DFT results

Crystal, Space group, Theory, Remark, Alloy formation enthalpy from the P312 parent compounds RbCdBiBr6 and RbCdBiCl6 [meV/atom]
RbCdBiBrCl5, "P1, #1", DFT-r2SCAN, -, -0.433
RbCdBiBr2Cl4, C2, LAK, doubtful: it includes the strain energy of another functional's geometry, -1.904